Calculations on a near-interface Si dangling bond with three O back-bonds at SiO₂/Si-strained Si₀.₇₅Ge₀.₂₅(001) (3.6 Å into the amorphous SiO2 from interface 2, total charge 0, reaction: Si• + HCl → Si-Cl + H) with DFT (r2SCAN) (remark: one path at one site in one model; the released atom ends up bonded, not free; an end point may not be fully relaxed; not checked against measurements) yield a final-state energy relative to the isolated neutral dangling bond and gas-phase HCl of -1.62 eV and a reaction energy from isolated reactants to isolated products of -0.43 eV.
Calculations on a threefold-coordinated Ga with a dangling bond, bonded to two As and one O, near the interface of Al₂O₃ on the Ga-terminated GaAs(001) surface (0.5 Å into the GaAs from interface 2, the lower cation-terminated (001) face of GaAs against Al2O3, total charge 0, reaction: among the atoms of Ga• + HCl, a step that breaks Ga-As, O-Al, O-Al and O-H and forms Ga-H, Al-O and O-Al) with r2SCAN+rVV10 (remark: one path at one site in one model; an end point may not be fully relaxed; may include a change elsewhere in the stack; the path dips below its end; not checked against measurements) yield a final-state energy relative to the isolated neutral dangling bond and gas-phase HCl of -0.46 eV.
Calculations on silicon dangling bond with two Si neighbors and one O neighbor, near the interface between Si(001) and Al₂O₃ (0.6 Å into the Si from interface 1, the upper (001) face of Si against Al2O3, total charge 0, reaction: Si• + HCl → Si-Cl + H) with hybrid DFT (HSE06) (remark: one path at one site in one model; the released atom ends up bonded, not free; the products have a lower arrangement; not checked against measurements) yield a final-state energy relative to the isolated neutral dangling bond and gas-phase HCl of 0.48 eV.